m-zirconia, Mo interstitial by HSE06 hybrid DFT (remark: further charges may be stable) -> charge-state transition level (3+/2+) referenced to the VBM 2.88 eV, charge-state transition level (3+/2+) under the CBM 2.37 eV, charge-state transition level (2+/+) referenced to the VBM 3.32 eV, charge-state transition level (2+/+) under the CBM 1.94 eV, charge-state transition level (+/0) referenced to the VBM 4.23 eV, charge-state transition level (+/0) under the CBM 1.03 eV
Mg2Si2AsP3 (C2), Li on Mg's site by r²SCAN with HSE06 band edges -> unpaired electron count at charge 0 1, unpaired electron count at charge -1 0.00
InGaZnO4 (P2/m), Al on Zn's site next to N on O's site, an ordered alloy by r2SCAN meta-GGA -> metastable charge-state transition level (4+/3+) referenced to the VBM -0.81 eV, metastable charge-state transition level (3+/2+) referenced to the VBM -0.55 eV, metastable charge-state transition level (2+/+) referenced to the VBM -0.67 eV
wurtzite-stannite copper cadmium tin sulfide, Sn on the Cu site, growth conditions giving the lowest defect formation energy by r²SCAN with HSE06 band edges (remark: further charges may be stable) -> formation energy ΔEf with the Fermi level at the center of the bandgap 1.50 eV
Ca2TiO4 (#62), native Ti interstitial by r²SCAN with HSE06 band edges (remark: further charges may be stable) -> unpaired electron count at charge +4 0.00, unpaired electron count at charge +3 1, unpaired electron count at charge +1 3, unpaired electron count at charge 0 2
RbAuBr4 (P21/c), F on Br's site, site 4e at 0.11 0.01 0.38 by DD-RSH-CAM -> charge-state transition level (+/0) referenced to the VBM 0.84 eV, charge-state transition level (+/0) under the CBM 2.58 eV
SbAsTeSe2 (#160), vacancy on the As sublattice, growth conditions giving the lowest defect formation energy by r²SCAN+rVV10 with HSE06 band edges -> E_form at the VBM (q = +1) 0.82 eV, E_form at the VBM (q = 0) 0.74 eV, E_form at the VBM (q = -1) 0.74 eV, E_form at the VBM (q = -2) 0.74 eV, E_form at the VBM (q = -3) 0.75 eV
rhombohedral barium titanate, Cr interstitial by r²SCAN with HSE06 band edges (remark: further charges may be stable) -> emission bandwidth at 300 K for electron capture by a center of charge +3 0.58 eV